{"formula": "W", "sg": "Im-3m", "case": "randomly placed Ru atoms on W sites, 6.0 per 100 lattice sites, atoms at rest, averaged over directions", "xc": "PBEsol + Kubo-Greenwood", "electrical resistivity in the T → 0 limit [micro-ohm cm]": 20.0, "residual electrical resistivity normalized by defect concentration [μΩ cm per % of sites]": 3.3}